First-principles data

Calculations on the electron-induced ion-pair dissociation of gaseous W(CO)₂(N₂) into N₂⁺ and W(CO)₂⁻ with B2GP-PLYP-D3(BJ)//ωB97X-D3(BJ) (remark: not checked against measurements) yield a minimum energy thermochemically required for the reaction at 0 K of 15.54 eV. Calculations on F⁻ production by DEA to gas-phase POF with PO as the neutral fragment with CCSD(T)//ωB97X-D3(BJ) (remark: not checked against measurements) yield a minimum energy thermochemically required for the reaction at 0 K of 2.24 eV. Calculations on the gas-phase dissociative ionization e⁻ + GeCl3(StBu) → GeCl2(StBu)⁺ + Cl + 2 e⁻ with B2GP-PLYP-D3(BJ)//ωB97X-D3(BJ) (remark: not checked against measurements) yield a minimum energy thermochemically required for the reaction at 0 K of 11.05 eV. Calculations on the gas-phase dissociative ionization e⁻ + TeH(CF3) → Te(CF3)⁺ + H + 2 e⁻ with r²SCAN-D4//ωB97X-D3(BJ) (remark: not checked against measurements) yield a minimum energy thermochemically required for the reaction at 0 K of 11.86 eV. With B2GP-PLYP-D3(BJ)//ωB97X-D3(BJ), we obtain for the gas-phase dissociative electron attachment e⁻ + CuF(dmap) → Cu(dmap) + F⁻ (dmap: 1-dimethylamino-2-propoxo) (remark: not checked against measurements) a minimum energy thermochemically required for the reaction at 0 K of 0.58 eV. Calculations on the InH₂(OH₂) + H⁺ + 2e⁻ channel in the electron ionization of gas-phase InH₃(OH₂) with ωB97M-V//ωB97X-D3(BJ) (remark: not checked against measurements) yield a minimum energy thermochemically required for the reaction at 0 K of 16.59 eV. With ωB97M-V//ωB97X-D3(BJ), we obtain for the gas-phase dissociative electron attachment e⁻ + SF3Br → SF3 + Br⁻ (remark: not checked against measurements) a minimum energy thermochemically required for the reaction at 0 K of -1.49 eV. Calculations on the gas-phase dissociative electron attachment e⁻ + Sn(nBu)Cl3 → Sn(nBu)Cl2 + Cl⁻ with ωB97M-V//ωB97X-D3(BJ) (remark: not checked against measurements) yield a minimum energy thermochemically required for the reaction at 0 K of 0.21 eV. Calculations on Br atom elimination from CF₂ClBr upon gas-phase electron capture to leave the CF₂Cl⁻ anion with PBE0-D3(BJ)//ωB97X-D3(BJ) (remark: not checked against measurements) yield a minimum energy thermochemically required for the reaction at 0 K of 0.88 eV. With ωB97M-V//ωB97X-D3(BJ), we obtain for the gas-phase dissociative electron attachment e⁻ + iPr → CH3CH + CH3⁻ (parent molecule: isopropyl radical) (remark: not checked against measurements; a ground state's spin is unsure) a minimum energy thermochemically required for the reaction at 0 K of 4.17 eV. Calculations on Cl atom elimination from RuH₂Cl₂ upon gas-phase electron capture to leave the RuH₂Cl⁻ anion with PBE0-D3(BJ)//ωB97X-D3(BJ) (remark: not checked against measurements) yield a minimum energy thermochemically required for the reaction at 0 K of 1.54 eV. Calculations on the gas-phase dissociative electron attachment e⁻ + In(C5Me5)Me → In(C5Me5) + CH3⁻ with PBE0-D3(BJ)//ωB97X-D3(BJ) (remark: not checked against measurements) yield a minimum energy thermochemically required for the reaction at 0 K of 0.41 eV.